Calculated properties

corundum (Al2O3), Cu–Ga complex (Cu_i–Ga_Al), charge +3, spin 1, about C1 symmetry, nucleus: Al with 6 O at 1.80 to 1.99 Å and 1 Cu at 2.28 Å, 2.28 Å from the atom with the most spin
functional: DD-PBE0 on HSE06 geometries
²⁷Al quadrupolar coupling constant: -0.72 MHz
N↑ − N↓ in the atom's Voronoi cell: -0.007 electrons

a free-standing (100) film of 6 cation layers cut from polar orthorhombic (Pca21) Hf0.5Zr0.5O2, polar axis c, Hf and Zr in alternate planes, 1×2 cell, bare, doped with 1 Zn for Hf and 1 O vacancy per 51 Å² cell, dopants in the outermost cation layer at the face with the lower vacuum level before doping
functional: PBEsol on r²SCAN+rVV10 geometries
remark: the same calculation in r2SCAN+rVV10 missed its lab check; the doped film is only metastable with the dopants in the middle; includes a rearrangement of a face with the dopants in the middle
segregation energy from the film center, negative if favorable: -1.557 eV per Zn

H-terminated diamond(111), with one H on each top C atom, ordered monolayer of the alkyne C10H18 (C-H* + R-C≡CH → C-CH=CHR*, R = octyl), 3.65 molecules per nm², 1 per cell
functional: optB88-vdW on rev-vdW-DF2 geometries
remark: this kind of calculation missed its lab check; such changes were mostly too negative
WF shift vs. uncoated substrate (flat-band vacuum-level step): -0.42 eV

GaN, Zn–Cd complex (Zn_Ga–Cd_Ga), charge 0, spin 1, about C1 symmetry, nucleus: N with 2 Ga at 1.91 to 1.93 Å, 1 Zn at 2.02 Å and 1 Cd at 2.17 Å, with the most spin
functional: r²SCAN on HSE06 geometries
¹⁴N nuclear quadrupole coupling constant: 2.52 MHz
N↑ − N↓ in the atom's Voronoi cell: 0.480 electrons

Al–As oxidation by Br2(aq) in AlAs modeled as the Al(OH)2(H2O)-AsH2 cluster, 3 further explicit waters, etchant at 1 mol/L, an alternative to the lowest path found, multistep oxidation
functional: r²SCAN-D4/SMD//B3LYP-D4
remark: this method missed its lab check; rough, as a constrained structure stands in for a saddle; the metal has fewer neighbors than in many solids, so may react far more easily than its film; the metal may hold too few waters; ωB97M-V's barriers on metals are below measured ones
ΔG‡(25 °C, largest rise from reactants or any earlier minimum): 8.0 kJ/mol

monoclinic ZnGaInO4 in P2/m, Ir-for-Ga substitution, Ga and Zn ordered in rows, charge 0, spin 1, about Cs symmetry, nucleus: In with 6 O at 2.15 to 2.23 Å, 3.65 Å from the atom with the most spin, mean of 2 alike
functional: DFT-HSE06
quadrupolar coupling constant C_Q of ¹¹⁵In: 157 MHz
EFG asymmetry parameter η: 0.75
N↑ − N↓ in the atom's Voronoi cell: 0.000 electrons

AlN, N–Ge complex (N_i–Ge_Al), charge 0, Cs symmetry
functional: DFT-r2SCAN
N–N bond length at the defect: 1.476 Å
net spin magnetic moment: 0 μB

H2O2-induced Ge–Si bond oxidation with F⁻ participation in aqueous medium for a cluster mimicking SiGe (Ge(SiH3)2(OH)-SiH3), 3 further explicit waters, etchant at 1 mol/L, its parts already together, multistep oxidation
functional: LC-ωPBE-D3(BJ)/SMD//B3LYP-D4
remark: this method missed its lab check
free energy of the pre-reaction complex with respect to the isolated reactants at 25 °C: 8.2 kJ/mol
activation free energy from the separated reactants to the first transition state (Si–F bond formation) at 25 °C: 44.5 kJ/mol
free energy at 25 °C of the 1st intermediate, before bond scission, taking the separated reactants as zero: 28.1 kJ/mol
Gibbs free energy of the second intermediate (bond cleaved, nothing in its place) relative to the separated reactants at 25 °C: 38.8 kJ/mol
I3 Gibbs energy relative to the reactant asymptote, bond broken with nothing substituted in its place, 25 °C: 34.8 kJ/mol
Gibbs free energy of the fourth transition state (Si-F bond cleavage) relative to the separated reactants at 25 °C: 82.6 kJ/mol

the gas-phase dissociative electron attachment e⁻ + RuCpEt → RuCp⁻ + C2H5
functional: CCSD(T)//ωB97X-D3(BJ)
remark: not checked against measurements; some of this molecule's thresholds have a large triples correction; a ground state's spin is unsure
thermochemical onset at 0 K: 2.75 eV

clean Co(0001) surface, Co atom (in C5H5Co; bonded to 5 C, and to 3 Co of the surface) of the adsorbed product of the step Co(C5H5)(CO)* → Co(C5H5)* + CO* (earlier: CoCp(CO)2 dissociates at its bond to CO), coverage 1.19 per nm²
functional: r²SCAN ΔSCF on r²SCAN+rVV10 geometries
remark: not checked against measurements; the product may have lower forms; about the mean of a spin-split line; less sure for a transition metal in a compound
core-level Co 2p3/2 binding-energy shift (relative to Co bonded to 7 C in gaseous CoCp(CO)2, after adding the adsorbate-free surface's work function): -2.98 eV
initial-state part of the Co 2p3/2 shift (relative to Co bonded to 7 C in gaseous CoCp(CO)2, after adding the adsorbate-free surface's work function): 0.52 eV
final-state (screening) part of the Co 2p3/2 shift (relative to Co bonded to 7 C in gaseous CoCp(CO)2, after adding the adsorbate-free surface's work function): -3.50 eV

ordered Hf0.5Zr0.5O2 in Pc, H–Ta complex (H_i–Ta_Hf), polar orthorhombic phase, Hf and Zr in alternate (001) planes, charge -1, spin 1/2, about C1 symmetry, nucleus: O with 2 Zr at 2.05 to 2.16 Å, 1 Hf at 2.06 Å and 1 Ta at 2.75 Å, 2.75 Å from the atom with the most spin
functional: DFT-HSE06
p contribution to the site's PAW-sphere spin magnetisation: 0.002 electrons

cubic Y2O3 in Ia-3, Al on Y's site next to Al on Y's site, charge 0, C1 symmetry, atom: the defect's Al with the longer distance to its nearest O, with 5 O as neighbours
functional: DFT-r2SCAN
remark: the structure may be metastable in r2SCAN
largest eigenvalue of the on-site force-constant matrix (all other atoms held fixed): 18.8 eV/Å²
on-site force constant along the intermediate principal axis (all other atoms fixed): 15.8 eV/Å²
smallest eigenvalue of the on-site force-constant matrix with all other atoms held fixed: 9.57 eV/Å²

(110)-oriented GaP with a clean surface, etch step CF3I(g) → CF2 (on 1 Ga) + F (on 1 Ga) + I (on 1 P) (CF3I breaking its C-I bond), 1.25 nm² cell
functional: ωB97M-V//r²SCAN+rVV10
remark: not checked against measurements
energy barrier from the adsorbed state: 1.59 eV
TS energy relative to separated reactants: 1.02 eV
reverse reaction barrier: 1.43 eV
E_a,overall (largest rise from any state to a later one): 1.59 eV

amorphous Ga-Zn oxide (Ga:Zn = 5:1), O atom (bonded to 2 Ga and 1 Zn; 2.62 Å from the defect) at an O vacancy (charge +2; the missing O was bonded to 3 Ga and 1 Zn; nearest metals Ga at 1.9 Å, Ga at 2.3 Å, Zn at 2.5 Å, Ga at 2.8 Å and Ga at 3.0 Å)
functional: LAK on r²SCAN geometries
remark: such values missed their lab check; a learned potential made the glass; includes a lasting rearrangement of the glass
C_Q (e²qQ/h) of ¹⁷O: 4.30 MHz

free-standing (010) slab of polar orthorhombic (Pca21) HfO2 with 2 cation layers, polar axis c, with 2 H2O taken up on each face per 26 Å² cell
functional: r²SCAN on r²SCAN+rVV10 geometries
remark: not checked against measurements
relative energy (references: bulk monoclinic P21/c and free H2O, 0 K): -74.6 meV per cation

H-capped 4H-SiC(000-1) with 1.0 H per nm² swapped for F (one H on every top C before exchange), 0.98 nm² cell
functional: RPBE//r²SCAN+rVV10
remark: on the hexagonally stacked one of this polytype's two terraces; r2SCAN+rVV10 missed its lab check on level shifts
vacuum level shift relative to the unmodified surface, referenced to the electrostatic potential deep in the slab: 0.40 eV

one Br atom on free-standing graphene with a four-atom hole (one C and its three neighbours) whose 6 rim atoms each carry one H
functional: transition-state theory on HSE06-D3(BJ) on r²SCAN+rVV10 geometries
remark: not checked against measurements; the atom probably desorbs more easily than it passes; rough, by a factor of ten or more; no tunnelling
log₁₀ of the rate in s⁻¹ of crossing the membrane's permeation barrier from the landing site (T = 25 °C): -23.2
log₁₀ of the rate in s⁻¹ of crossing the membrane's permeation barrier from the landing site (T = 400 °C): -4.1

one adsorbed Cl atom on an Pt(100) substrate
functional: transition-state theory on RPBE with r²SCAN+rVV10's prefactor
remark: the same calculation in r2SCAN+rVV10 missed its lab check on barriers
site-to-site jump frequency per path along the easiest direction at 25 °C: 8.2e+07 s⁻¹
site-to-site jump frequency per path along the easiest direction at 100 °C: 7.6e+08 s⁻¹
site-to-site jump frequency per path along the easiest direction at 250 °C: 9.7e+09 s⁻¹
site-to-site jump frequency per path along the easiest direction at 400 °C: 4e+10 s⁻¹

non-crystalline In-Ga oxide of metal composition In:Ga = 1:1, mean spectrum of 8 random O atoms, defect-free, quenched sample 8, 1 eV broadening, energy scale calibrated to ZnO's measured peak
functional: r²SCAN with a full core hole
remark: not checked against measurements; a learned potential made the glass
oxygen K-edge photoabsorption cross section at peak 1 of 2: 1.09 Mb
O K-edge XAS peak cross-section (peak 2 of 2): 0.84 Mb

a single Sb adatom at a close-packed step of Ir(100)
functional: transition-state theory on PBEsol with r²SCAN+rVV10's prefactor
remark: the same calculation in r2SCAN+rVV10 missed its lab check on barriers
terrace diffusion hop rate per path at 25 °C: 1.3e-06 s⁻¹
terrace diffusion hop rate per path at 100 °C: 0.0060 s⁻¹
terrace diffusion hop rate per path at 250 °C: 93 s⁻¹
terrace diffusion hop rate per path at 400 °C: 20000 s⁻¹

ferroelectric LiNbO3 in R3c, Ir on Li's site
functional: DD-RSH-CAM
ZPL of the conduction-band-to-defect transition (initial charge state +3): 3.35 eV
Franck-Condon shift d_FC for capture of an electron by a center of charge +3: 0.98 eV
mean energy of the phonons coupled to electron capture by a center of charge +3: 79 meV
Huang–Rhys factor S (lower bound, electron capture, q = +3): 12.4
classical barrier height E_b for radiationless electron capture at defect charge +3: 1.45 eV
E_em (radiative e⁻ capture, initial charge +3): 2.38 eV

aqueous conversion of [BiBr(H2O)7]²⁺ (dodecahedral, singlet) to [BiBr(H2O)6]²⁺ (pentagonal bipyramidal, singlet), balanced by liquid water
functional: LC-ωPBE-D3(BJ)/SMD//B3LYP-D4 with no outer waters
remark: not checked against measurements
standard free energy change ΔG° at 25 °C: 4.2 kJ/mol

fluorinated anatase TiO2(101), with 5.2 terminal F and 5.2 bridging F per nm², after adsorbing 6.9 HF per nm², 1.16 nm² cell
functional: HSE06//r²SCAN+rVV10
remark: a rebuilt layer, which a real surface needn't reach
HOMO level of the slab's upper half relative to vacuum: -10.19 eV
conduction band minimum of the slab's upper half relative to vacuum: -6.18 eV

WC in P-6m2, WC-type structure, in shear on (10-10) along [0001], other stresses relaxed
functional: DFT-PBEsol
remark: not checked against measurements
engineering shear strain at peak shear stress: 15.2 %